Crystal & Symmetry & Case & Theory & Remark & Density of states within about 0.4 eV of the Fermi level [states/eV per atom] \\
\hline
A15 Nb$_{3}$Au & - & Pt at the Au position, site fraction 1/8 & AM05 & - & 1.133 \\
RuRhAl$_{2}$ & No. 123 & - & DFT-r2SCAN & doubtful: the average over energy may be far from the value at the Fermi level itself, and can even change the other way & 0.438 \\
Si7CGe6 & Cm & - & revPBE & - & 0.074 \\
InAlNSb & No. 160 & - & DFT-PBEsol & doubtful & 0.259 \\
GeSn3 & P2/m & - & DFT-PBEsol & - & 0.119 \\
delta-tungsten mononitride & No. 187 & neutral N vacancy, periodic cell with 36 atoms & r2SCAN+SOC & - & 0.463 \\
Pt$_{6}$GeSi$_{2}$ & No. 174 & - & DFT-PBEsol & - & 0.223 \\
KNi$_{2}$Se$_{2}$ & No. 139 & neutral K vacancy, periodic cell with 25 atoms & AM05 & - & 1.134 \\
SnSi$_{2}$Ge$_{3}$ & No. 156 & neutral Si-on-Ge antisite (next to 4 Ge), periodic cell with 24 atoms & DFT-PBEsol & doubtful & 0.065 \\
NbWTi2O8 & No. 6 & neutral Ti-site vacancy (site 1 of 2), periodic cell with 24 atoms & DFT (LDA) & - & 0.168 \\
PdS$_{2}$ (palladium disulfide) & No. 61 & Cu at the Pd position, site fraction 1/8 & DFT (LDA) & - & 0.353 \\
ordered Sn$_{0.125}$Si$_{0.875}$ & No. 156 & neutral Sn vacancy, periodic cell with 32 atoms & DFT-r2SCAN & - & 0.197 \\